ZrTiAu8 (P4/m) by DFT (LDA) (remark: doubtful: it includes the strain energy of another functional's geometry) => E_mix (ref. TiAu4 and ZrAu4, both I4/m) 1.051 meV/atom
WO2 (tungsten(IV) oxide) (#225), biaxially strained by +1% in the (001) plane by DFT-r2SCAN => density 12.13 g/cc, average distance from each atom to its closest neighbor 2.125 Å, minimum distance from W to its nearest neighbors 2.125 Å, distance from tungsten to the furthest atom in its first coordination sphere 2.125 Å, lattice strain perpendicular to the (001) planes -1.710 %; vs experimental value: unstrained WO2 (MoO2 type, monoclinic, P21/c): density = 10.82 g/cm³ (X-ray)